First-principles data

Compound & Space group & Case & Functional & Result \\
\hline
ordered Hg$_{0.5}$Cd$_{0.25}$Zn$_{0.25}$S (001) & I-42m, #121 & terminated by half a plane of Hg, with 2 S beneath & r²SCAN & outer atoms move out from slab middle (Hg) -1.18 Å \\
wurtzite HgSe (10-10) & P6$_{3}$mc, #186 & HgSe-terminated, with HgSe beneath & r²SCAN+rVV10 & outer atoms move out from slab middle (Hg) -0.67 Å; outer atoms move out from slab middle (Se) 0.25 Å \\
TmZnSn$_{2}$ (100) & P4/nmm, #129 & TmZnSn$_{2}$-terminated, with TmZnSn$_{2}$ beneath & r²SCAN & outer atoms move out from slab middle (Tm) -0.07 Å; outer atoms move out from slab middle (Zn) -0.32 Å \\
CaCu$_{2}$O$_{3}$ (100) & Pmmn, #59 & CaCu$_{2}$O$_{3}$-terminated, with CaCu$_{2}$O$_{3}$ beneath & r²SCAN & outer atoms move out from slab middle (Ca) 0.07 Å; outer atoms move out from slab middle (Cu) -0.09 Å \\
CaPtSi (100) & P2$_{1}$3, #198 & Si-terminated, with Ca beneath & r²SCAN & outer atoms move out from slab middle (Si) -0.01 Å \\
ErCuSn & P63/mmc & (11-21) surface, ending in half a plane of Er over CuSn & r²SCAN & outer atoms move out from slab middle (Er) -0.27 Å \\
TaCo$_{2}$B (011) & P2$_{1}$/c, #14 & Co-terminated, with B beneath & r²SCAN & outer atoms move out from slab middle (Co) -0.12 Å \\
orthorhombic Gd₂US₅ & Pnma, No. 62 & (100) face, top layer a half-occupied layer of S, then U & r²SCAN & outer atoms move out from slab middle (S) -0.18 Å \\
ReAl$_{12}$ (100) & Im-3, #204 & terminated by 4 Al, with ReAl$_{4}$ beneath & r²SCAN & outer atoms move out from slab middle (Al) -0.16 Å \\
L21 Ru$_{2}$MnGa (110) & - & Ru$_{2}$MnGa-terminated, with Ru$_{2}$MnGa beneath & r²SCAN & outer atoms move out from slab middle (Ru) -0.10 Å; outer atoms move out from slab middle (Ga) 0.13 Å; outer atoms move out from slab middle (Mn) 0.03 Å \\
Sc$_{4}$In$_{2}$O (103) & I4/mmm, #139 & terminated by half a plane of ScO, with In beneath & r²SCAN & outer atoms move out from slab middle (Sc) -0.01 Å; outer atoms move out from slab middle (O) -0.26 Å \\
Sb2Se3 & C2/m & (201) surface, ending in Se over Se, Sb, Sb and Se & r²SCAN+rVV10 & outer atoms move out from slab middle (Se) 0.08 Å \\